Q: What does r2SCAN, against HSE06's band edges give for a Ni interstitial defect in MgSiAsP (space group I2₁2₁2₁, orthorhombic)?
A: The donor ionization energy is 1.39 eV and the deepest defect level measured from the nearest band edge is 0.50 eV.

Q: What does r2SCAN, against HSE06's band edges give for a Cu interstitial in Ca₃Mg₂Cu₂P₄ (space group P3̄m1, trigonal)?
A: The donor ionization energy is 0.28 eV, the acceptor transition level relative to the valence band maximum is 0.91 eV and the deepest defect level measured from the nearest band edge is 0.28 eV.